DFT results

Within G0W0 from HSE06, trigonal TcNiAsO7 (space group P-3, no. 147) (start: HSE06) is found to have a band gap by G0W0 from HSE06 of 5.43 eV, a least direct gap within one spin by G0W0 from HSE06 of 5.46 eV, a splitting of the conduction edge between the spins by G0W0 from HSE06 of 0.00 eV and a splitting of the valence edge between the spins by G0W0 from HSE06 of 0.00 eV.
monoclinic Fe2MgO3 (space group C2/c, no. 15) (start: HSE06) was studied in G0W0 from HSE06, where its band gap by G0W0 from HSE06 equals 2.94 eV, its least direct gap within one spin by G0W0 from HSE06 equals 2.94 eV, its splitting of the conduction edge between the spins by G0W0 from HSE06 equals 0.00 eV and its splitting of the valence edge between the spins by G0W0 from HSE06 equals 0.00 eV.